Calculated properties

Ag2HgHF6 (space group Pc)
functional: DFT (r2SCAN)
average partial charge on silver by Bader partitioning: 1.05 e
average partial charge on mercury by Bader partitioning: 1.31 e
average partial charge on hydrogen by Bader partitioning: 0.75 e
average partial charge on fluorine by Bader partitioning: -0.69 e

AmIF (space group P4/nmm)
functional: r²SCAN+rVV10
average partial charge on americium by Bader partitioning: 1.55 e
average partial charge on iodine by Bader partitioning: -0.71 e
average partial charge on fluorine by Bader partitioning: -0.84 e

Sc3IrPd2 (space group Cmmm)
functional: DFT (r2SCAN)
N_3d(EF) of Sc in states/(eV·Sc atom): 0.51
N_5d(EF) of Ir in states/(eV·Ir atom): 0.36
N_4d(EF) of Pd in states/(eV·Pd atom): 0.22

FrGdCuS3 (space group Cmcm)
functional: r²SCAN+rVV10
minimum copper–sulfur bond distance d_min: 2.28 Å
minimum gadolinium–sulfur bond distance d_min: 2.72 Å
minimum francium–sulfur bond distance d_min: 3.62 Å